DFT results

compound & system & theory & remark & result \\
\hline
aqueous cleavage of the Si-N bond of Si(NH2)2F-NHSiH3 (a cluster model of silicon nitride) by water (helped by NH4⁺) & 3 further explicit waters, etchant at 1 mol/L, associative path & ωB97M-V/SMD//B3LYP-D4 & this method missed its lab check & Gibbs energy of the reactant complex relative to the separated reactants (25 °C) 27.5 kJ/mol; Gibbs energy of the first transition state relative to the separated reactants (Si-O forms, 25 °C) 44.8 kJ/mol; Gibbs energy of the first intermediate relative to the separated reactants (adduct, 25 °C) 36.0 kJ/mol; Gibbs energy of the second transition state relative to the separated reactants (H transfer, 25 °C) 45.7 kJ/mol; Gibbs energy of the second intermediate relative to the separated reactants (adduct, 25 °C) 33.5 kJ/mol; Gibbs energy of the third transition state relative to the separated reactants (2 H transfers, 25 °C) 40.4 kJ/mol \\
NH$_2$/NH-terminated β-Si$_3$N$_4$(0001) (6.0 NH$_2$ nm⁻², 6.0 NH nm⁻²) & band of the symmetric N-H stretch of hydrogen-bonded NH2 bonded to Si (one mode per cell) at the reacting site after the step N-H* + MoF6 → N-MoF5* + HF, 1.5 nm² cell & DFT-PBEsol & such values missed their lab check in r2SCAN+rVV10; the product may have lower forms & harmonic wavenumber 3346 cm-1 \\